## zirconium disulfate (Zr(SO4)2) (Pnma), temperature: 300, mass of: Zr, mass: 300.0
Boltzmann equation in the hybrid HSE06, with Zr's mass set to 300 results
HSE06-BTE average phonon linewidth normalized by frequency at 300 K with mass substitution on one element: 8.38 %

## InSnBr3 (R3c)
HSE06 results
HSE06 conduction-band complexity factor: 4.5
smallest principal electron effective mass (HSE06): 0.88 m_0
HSE06 electron effective mass along the heaviest direction: 1.04 m_0
minimum vertical separation between the two lowest conduction bands near the CBM (HSE06): 0.10 eV
assured electron Fermi-surface complexity factor N_v*K* at the HSE06 level: 4.5
assured m*_DOS,e (HSE06): 2.50 m_0

## SrPd3P2 (C2/m)
r2SCAN results
incompressibility: 116 GPa

## NaCu2Te2 (P-3m1)
r²SCAN+rVV10 results
incompressibility: 42 GPa

## Sc4TaRu5 (R-3m), spin-orbit: if heavy
the Boltzmann equation for a metal (r²SCAN, scaled by Ziman's formula, with PBEsol's spin-orbit correction) results
electrical resistivity due to phonon scattering at 77 K in the Ziman approximation, using r2SCAN with any correction for spin-orbit interaction: 1.05 μΩ-cm

## Be2Si2As3P (C2)
r²SCAN+rVV10 results
incompressibility: 90 GPa

## ZnInAsSe (R3m)
HSE06+D3 results
calculated smallest valence-to-conduction band separation at the same k-point: 1.11 eV
theoretical density: 5.56 g/cm³
E_hull (compound itself excluded from the hull): 50 meV atom⁻¹

## Heusler Ni2MnGe
r2SCAN results
width of the photon-energy interval showing hyperbolic behaviour: 0.00 eV
metric chroma (C*): 10
CIE 1976 lightness (L*): 73.4
a* (redness/greenness): -5
b* (yellowness/blueness): 9
plasma energy (minimum over polarisation directions): 6.13 eV

## sodium orthotellurate (Na6TeO6) (R-3)
r2SCAN results
modulus of rigidity: 34 GPa
tensile modulus: 82 GPa

## FeCo2B (Pnma)
r2SCAN results
E_f: -0.18 eV atom⁻¹

## TbDy2Pd (Pnma)
r2SCAN results
E_f: -0.51 eV atom⁻¹

## Bi3SbTe6 (R-3m)
r²SCAN+rVV10 results
maximum directional lattice thermal conductivity at 300 K from the Boltzmann transport equation with r2SCAN: 1.57 W/m-K